Crystal  Space group  System  Functional  Remark  Result
rearranged form of α-cristobalite SiO2(101) with NH2, after replacing 1.2 NH2 per nm² by Cl  -  reaction NH2(surface) + HCl(g) → Cl(surface) + NH3(g), 1.63 nm^2 surface supercell  RPBE//r2SCAN+rVV10  not checked against measurements; the surface is metastable, as it has a lower form  mean reaction energy between zero coverage and this coverage -0.41 eV; incremental reaction energy, averaged from 0.6 per nm² up to this coverage -0.50 eV
non-crystalline In-Ga oxide of metal composition In:Ga = 1:1  -  O atom (bonded to 1 In and 2 Ga at 1.82 to 2.14 Å), undefected host, quenched structure no. 4  LAK on r2SCAN geometries  such values missed their lab check; a learned potential made the glass  C_Q (e²qQ/h) of ¹⁷O 6.15 MHz
one Al atom on a free-standing octahedral (1T) HfSe2 monolayer missing one Se atom from the upper face and a nearest Se atom from the lower face  -  -  HSE06+rVV10 on r2SCAN+rVV10 geometries  the same calculation in r2SCAN+rVV10 missed its lab check; the empty opening is metastable  E_bind at the most favourable binding site, free-atom reference, positive when bound 3.07 eV; energy of the transition state for crossing the sheet, with the free atom as zero -2.51 eV; most favourable site energy, adatom on the perfect sheet taken as zero -0.74 eV; energy relative to an adatom on the pristine sheet at the transition state for passing through -0.19 eV
amorphous Al2O3 film on amorphous InGaZn4O7  -  O atom (bonded to 2 Al at 1.81 to 1.92 Å and 2 Zn at 1.99 to 2.08 Å; 3.0 Å from the defect's centre; 0.2 Å into the amorphous Al2O3 from the interface) at C on O's site with added H (charge -1; 1.6 Å into the amorphous InGaZn4O7 from the interface) in a stack  PBEsol ΔSCF on HSE06 geometries  atoms' shifts narrowly missed their lab check; one small model of the interface; a lower structure may be missing  O 1s BE shift vs. the same atom without the defect -0.23 eV; initial-state O 1s binding energy shift relative to the same atom in the defect-free structure -0.19 eV; final-state relaxation contribution to the O 1s BE shift vs. the same atom with no defect -0.04 eV
free-standing (101) slab of polar orthorhombic (Pca21) Hf0.5Zr0.5O2 with 8 cation layers  -  polar axis c, Hf and Zr in alternate planes, with 1 × (O²⁻ added on the positive face and O²⁻ taken off on the negative face) per 37 Å² cell  r2SCAN+rVV10  not checked against measurements; it may have no barrier to the lower form; only metastable  percent change in the distance between cation planes 7 and 8 with respect to the bulk (counting from the positively polarized surface) -6.4 %
amorphous InGaZnO_x (In/Ga/Zn molar ratio 3/1/1)  -  O atom (bonded to 2 Ga and 1 Zn; 3.25 Å from the defect) at interstitial H (charge +1; as a hydroxyl; nearest metals In at 2.6 Å, In at 2.6 Å, In at 3.0 Å, Ga at 3.2 Å and In at 3.8 Å)  r²SCAN  not checked against measurements; a learned potential made the glass; without the cell's charged background, about 0.2 eV higher per unit of positive charge; with the core hole its sign may differ  initial-state O 1s core-level binding energy shift relative to the O average in the defect-free film 0.24 eV; O 1s binding energy shift without final-state effects, relative to the same atom in the absence of the defect -0.05 eV
(110) NiF2 surface  -  reaction Ni* + 2 F* + 2 HCl(g) → Ni vacancy + NiCl2(g) + 2 HF(g) at a top Ni atom (originally bonded to 5 F), 1.20 nm^2 surface supercell  HSE06-D3(BJ)//r2SCAN+rVV10  r2SCAN+rVV10 missed its lab check on which materials etch  overall reaction energy per atom removed 3.96 eV
bare Cu(111) surface  -  one impact of a neutral 75 eV Ar atom, launched straight down at a 0 K slab, toward a spot 0.1 Å from the highest Cu atom, on a line 0.10 Å from a top Cu and 1.36 Å from another Cu 2.1 Å below the top, depths counted down from the highest host atom, negative values lying above it  r2SCAN molecular dynamics  the pseudopotentials make the closest collision's repulsion too high; one trajectory, not a mean  slab KE at t = 124.7 fs 16.08 eV; slab KE at t = 166.4 fs 15.65 eV
otherwise bare Si(001)-(2×1) with one Ge atom immediately beneath the site  -  reaction SiH2Cl* → SiHCl* + H* (decomposition of an adsorbed fragment; the group's H moves to a surface Si atom that is three or more bonds from its site, and its Si atom bonds to a surface Si atom that is two bonds from its site) at the two atoms of one dimer (Si-SiH2Cl and Si-Cl), periodic surface cell, 2.36 nm²  r2SCAN+rVV10  a bare dimer is flat rather than buckled in some state  d_H-Si (new bond, final state) 1.49 Å; Si–Si distance for the bond formed in the reaction, in the product 2.41 Å
reaction SiH3I* → SiH2I* + H* on Si-terminated ZrSi2(021) (axes c < a < b)  -  -  harmonic transition-state theory on optB88-vdW//rev-vdW-DF2  the same calculation in rev-vdW-DF2 missed its lab check on barriers  log10 of the forward rate constant in s⁻¹ at 200 °C 10.6; log10 of the forward rate constant in s⁻¹ at 300 °C 11.0; log10 of the forward rate constant in s⁻¹ at 400 °C 11.3; log10 of the reverse reaction rate per site in s⁻¹ at unit coverages and 300 °C 0.8; log10 of the reaction probability per gas-surface collision at 300 °C -0.6
a-SiO2 with OH:Si = 1:6 (Si36O75H6 cell)  -  reaction Si-OH + H2O → Si-OH + H2O of one molecule with one Si-OH bond, for a single site chosen for its low-energy transition state, bond length 1.62 Å, the Si under attack bound to 4 O and the departing O to 1 H and 1 Si at 114° to that bond  r2SCAN on r2SCAN+rVV10 geometries  barely checked against measurements; the glass is a bond-switching model; probably about 0.2 eV too low, to judge by coupled cluster on molecules; the highest of 2 saddles  transition-state energy relative to the gas-phase molecule and pristine glass 0.82 eV; E_a (from the molecule's lowest state next to the bond) 1.48 eV
interstitial H near the interface of amorphous Al2O3 on amorphous SiO2  -  3.6 Å into the amorphous SiO2 from interface 2, bonded to 1 O at charge +1, bonded to 1 Si at charge -1  HISS  one site in one model; a lower state of another sort isn't counted; the same calculation in HSE06 missed its lab check  effective correlation energy U_eff at charge state 0 -1.58 eV
molybdenum  No. 229  substrate-free layer, 0.46 nm thick, parallel to the (111) plane, thickness 5 ML, temperature 300 K, current direction [1-21]  PBEsol on rescaled r2SCAN geometries  not checked against measurements; very sensitive to the Fermi level  ballistic conductance per unit width at E − E_F = -0.2 eV 4.32 G₀/nm; ballistic conductance per unit width at E − E_F = -0.1 eV 5.03 G₀/nm; ballistic conductance per unit width at E − E_F = +0.1 eV 0.953 G₀/nm; ballistic conductance per unit width at E − E_F = +0.2 eV 1.20 G₀/nm
an isolated pair of neutral P and Te atoms  -  lowest electronic state found, positive if the Te end is positive  scalar-relativistic r2SCAN  -  μ at 2 Å separation 0.88 D; μ at 2.2 Å separation 0.61 D
monoclinic ZrO2  P21/c  C on O's site, charge +1, spin 1/2, on the O site with 3 Zr at a mean 2.09 Å, about C1 symmetry, nucleus: O with 4 Zr at 2.12 to 2.30 Å, 2.6 Å from the atom with the most spin  r2SCAN on HSE06 geometries  this charge is never the stable one  Voronoi spin population of the atom 0.024 electrons
first transition state in the aqueous oxidation of the Si-Si bond of SiH(SiH3)(OH)-SiH3 (a cluster model of silicon) by HO2⁻  -  3 further explicit waters, etchant at 1 mol/L, multistep oxidation; at this point: Si-O forms  ωB97M-V/SMD//B3LYP-D4  -  WBI of the Si–Si bond to the leaving group 0.94; IAO atomic charge at the Si centre 0.73 e; IAO charge q(Si) of the leaving atom 0.33 e; Wiberg bond index (WBI) for the incipient Si–O bond 0.18
bare Ru(0001)  -  C atom (bonded to 3 H and N; one of 8 alike) of intact adsorbed Hf(NMe2)4, coverage 0.99 per nm²  r2SCAN ΔSCF on r2SCAN+rVV10 geometries  not checked against measurements  binding-energy shift ΔE_B of the C 1s level from that of C bound to 3 H and N in gaseous Hf[N(CH3)2]4 after addition of the adsorbate-free surface's work function φ -0.29 eV; initial-state term of the carbon 1s core-level shift (CLS) after adding the adsorbate-free surface's work function, taking carbon bonded to 3 H and N in an isolated Hf[N(CH₃)₂]₄ molecule as zero 2.13 eV; final-state (screening) part of the C 1s shift (relative to C bonded to 3 H and N in gaseous Hf(NMe2)4, after adding the adsorbate-free surface's work function) -2.42 eV
amorphous In-Ga-Zn oxide (In:Ga:Zn = 3:1:2)  -  Zn atom (bonded to 4 O; 3.55 Å from the defect) at an O vacancy (charge 0; the missing O was bonded to 3 In and 1 Zn; nearest metals Zn at 1.5 Å, In at 2.0 Å, In at 2.4 Å, In at 2.7 Å and In at 3.4 Å)  HSE06 on r2SCAN geometries  such values missed their lab check; a learned potential made the glass; includes a lasting rearrangement of the glass  nuclear quadrupole coupling constant C_Q of ⁶⁷Zn -31.4 MHz
amorphous Si3N4 with surface densities of 4.3 NH2 and 4.3 NH per nm²  -  reaction N-H* + RuCp2 → N-Ru(C5H5)* + CpH (RuCp2 = bis(cyclopentadienyl)ruthenium), 10 Pa gas pressure, 1.16 nm² cell  transition-state theory on HSE06-D3(BJ)//r2SCAN+rVV10  r2SCAN+rVV10 missed its lab check on sticking probabilities; its edge-sharing tetrahedra may be unusually reactive; one patch of a glass that a learned potential made; the slab has a lower form  log10 of the net rate per site in s⁻¹ at 150 °C, ignoring competing reactions -22.2; log10 of the net rate per site in s⁻¹ at 250 °C, ignoring competing reactions -18.1; log10 of the net rate per site in s⁻¹ at 350 °C, ignoring competing reactions -15.2; log10 of the net rate per site in s⁻¹ at 450 °C, ignoring competing reactions -13.2
amorphous InGaZnO_x (In/Ga/Zn molar ratio 1/3/6)  -  O atom (bonded to 1 In, 1 Ga and 2 Zn; 2.26 Å from the defect) at an O vacancy (charge 0; the missing O was bonded to 1 Ga and 3 Zn; nearest metals Zn at 2.1 Å, Zn at 2.1 Å, Zn at 2.5 Å, Ga at 2.6 Å and Ga at 3.1 Å)  HSE06 on r2SCAN geometries  such values missed their lab check; a learned potential made the glass; the sign means little, as η is near 1  C_Q (e²qQ/h) of ¹⁷O 0.59 MHz
wurtzite AlN with Li on 16.7% of the cation sites and Ta on 16.7% of the cation sites  -  stress-free, one quasi-random Al32Li8Ta8N48 cell  HSE  not checked against measurements  lattice parameter a 3.224 Å; unit-cell parameter c 4.833 Å
hydrogenated amorphous silicon carbide (SiC:H) with 42% H (modelled as Si40C44H60)  -  reaction Si-H + HF → Si-F + H2 of one molecule with one Si-H bond, at one 1.5 Å bond picked for a low product, with the attacked Si bonded to 1 H and 3 C, and the leaving H to 1 Si  rev-vdW-DF2 on r2SCAN+rVV10 geometries  not checked against measurements; the glass is a bond-switching model  ΔE(free molecule + empty glass → pre-reaction complex) -0.38 eV
aqueous conversion of [Pb(NH2OH)(H2O)5]²⁺ (distorted pentagonal pyramidal, singlet, ligand bound by 1 O on N, protonated at amine N) to [Pb(NH2OH)(H2O)5]²⁺ (pentagonal pyramidal, singlet, ligand bound by 1 amine N, protonated at O on N)  -  ligand, in any protonation state: hydroxylamine  LC-ωPBE-D3(BJ)/SMD//B3LYP-D4 with no outer waters  not checked against measurements  standard Gibbs energy difference (products − reactants) at 25 °C 6.6 kJ/mol
pristine (111) face of Cu2O  -  ordered monolayer of the thiol C8H18S (R-SH → RS* + H*, R = octyl, H* on a surface anion), grafting density 3.23 molecules/nm², 1 per simulation cell  BEEF-vdW on rev-vdW-DF2 geometries  this kind of calculation missed its lab check; such changes were mostly too negative; a non-stoichiometric surface may be more stable; includes a rearrangement of the surface  ΔWF upon coating (vacuum-level offset, band bending not included) -1.19 eV